beta-cristobalite O2Si (I-42d, no. 122), substitutional H on the O site, 1 of 16 replaced / SevenNet-0 (machine-learned potential) / substitution energy E_sub: 6.14 eV
orthorhombic NbS4W (Pmma, no. 51) / r2SCAN+rVV10 / N(E) within ~0.4 eV of E_F: 0.439 states/eV per atom
orthorhombic ordered GeTe0.5Se0.5 (Pmc2_1, no. 26), ultrathin sheet, 4-layer / DFT-LDA (remark: doubtful) / ionization potential (IP): 4.18 eV
tetragonal Pb2Pd (I4/mcm, no. 140), (101)-oriented surface, 6.8-Å-thick slab / GGA-PBE / N(E) within ~0.2 eV of E_F: 0.781 states/eV per atom
rhombohedral Al2CTe (R3m, no. 160), (11-20)-oriented surface, 7.3-Å-thick slab / GGA-PBEsol / E_vac − E_CBM: 3.94 eV
rock-salt ScBi (Fm-3m), (001) surface, 14.9 Å film / MS2 / N(E) within ~0.2 eV of E_F: 0.173 states/eV per atom
tetragonal Al4CuRu (P4/mmm, no. 123), (101)-oriented surface, 13.4-Å-thick slab / GGA-PBE (remark: doubtful: it includes the strain energy of another functional's geometry) / γ_surf: 1.21 J/m2
monoclinic Se6Sn2Ti (C2/m, no. 12), ultrathin sheet, 1-layer slab / PBE+D3(BJ) / cleavage energy: 0.41 J/m2
WMoO6 (Pm), sheet, 2 layers / HSE06@PBE / calculated lowest direct band-gap energy E_dir: 3.201 eV
Cd8SSeTe6 (Pmm2), neutral Te vacancy (site 3 of 3), 32-atom cell, from the pure elements / GGA-PBE / defect formation enthalpy ΔH_f: 2.33 eV
double perovskite Ba2LiO6Os, substitutional Sr on the Ba site, x_Sr = 25% / GGA-PBE / net spin magnetisation per cell: 1.1 μ_B / largest on-site spin moment: 0.225 μ_B
trigonal AlGaNP (P3m1, no. 156), substitutional Pb on the Al site (3-fold site), 1 of 8 replaced / GGA-PBEsol (remark: doubtful) / net spin magnetisation per cell: 0.264 μ_B / largest on-site spin moment: 0.039 μ_B